DFT results

[rVV10] SrCaRu4Ga10 (C2/m) (remark: doubtful: it includes the strain energy of another functional's geometry): ΔE_mix vs. Immm SrRu2Ga5 and Immm CaRu2Ga5 = -0.969 meV/atom